Calculated properties

We ran r2SCAN meta-GGA on Si: silicon with 1 B and 2 Zn added, and 1 Si removed, in charge state +1, structure 10a521 and found that its energy relative to the initial configuration is -2.64 eV.
When SiC: 4H-SiC with 3 O added, structure 4e7095 is calculated with r2SCAN meta-GGA, the energy relative to the initial configuration is 0.26 eV.
We ran r2SCAN meta-GGA on HfO2: polar orthorhombic HfO2 with 1 H added, in charge state +1, structure 340821 and found that its energy relative to the initial configuration is -0.81 eV.
We ran r2SCAN meta-GGA on Ru: the Ru(0001) surface with 1 N, 1 O, 1 Ru and 1 H added, structure 911a2d and found that its energy relative to the initial configuration is -1.79 eV.